First-principles data

We ran HSE on Co at a substitutional site in Si-I (charge -2, spin 3/2, about Td symmetry, nucleus: Si with 4 Si at 2.35 to 2.36 Å, 3.84 Å from the atom with the most spin, mean of 12 alike) (remark: sensitive to the k-mesh; rough, as it's sensitive to the k-mesh; the isotropic part lacks core polarization) and found that its ²⁹Si a_iso is -4.82 MHz and its axial component b of the ²⁹Si hyperfine tensor (A∥ = a + 2b) is -0.57 MHz.

We ran r2SCAN on HSE06 geometries on the vacancy–vacancy complex (V_Si–V_N) in β-Si3N4 (P6_3/m, no. 176) (charge 0, spin 1/2, on the N site with 3 Si at a mean 1.73 Å, about Cs symmetry, nucleus: Si with 4 N at 1.71 to 1.75 Å, 1.71 Å from the atom with the most spin, mean of 2 alike) (remark: the isotropic part lacks core polarization) and found that its ²⁹Si a_iso is 27.9 MHz and its axial component b of the ²⁹Si hyperfine tensor (A∥ = a + 2b) is -1.36 MHz.